CSiZr4 (space group No. 74) was studied in DFT (PBE), where its ΔEf equals -0.44 eV per atom.